one adsorbed Ge atom on the bare (10-10) surface of GaN was studied in r2SCAN+rVV10 (remark: a lower site may have been missed; the adatom is metastable, as it's lower once it enters or rearranges the surface), where its shortest distance to an N atom at the most stable adsorption site equals 1.96 Å, its had at the global-minimum site (zero at the clean surface's outermost atom) equals 1.73 Å, its net atomic charge from Bader analysis at the most stable site equals 0.50 e and its absolute Hirshfeld spin moment of the adatom at its most stable site equals 0.00 μ_B. an individual W adatom on Cu(100) in the presence of 0.25 ML of coadsorbed N was studied in r2SCAN+rVV10 (remark: the adatom is metastable, as it's lower once it enters or rearranges the surface; the added element's arrangement is assumed), where its shortest distance to an N atom at the most stable adsorption site equals 1.77 Å, its had at the global-minimum site (zero at the clean surface's outermost atom) equals 1.58 Å, its net atomic charge from Bader analysis at the most stable site equals 1.40 e and its absolute Hirshfeld spin moment of the adatom at its most stable site equals 0.59 μ_B. a single Cr adatom on bare tetragonal W2N(001), of the β-Mo2N type was studied in rev-vdW-DF2 (remark: the surface is metastable, as it has a lower form), where its adatom–N bond length (shortest) at the lowest-barrier diffusion transition state equals 2.42 Å, its elevation above the unadsorbed surface's outermost atom at the activated state of the easiest hop equals 1.79 Å, its Bader charge at the saddle point of the lowest-barrier hop equals 0.29 e and its Hirshfeld spin moment (absolute value) of the diffusing adatom at the top of the lowest hopping barrier equals 3.86 μ_B.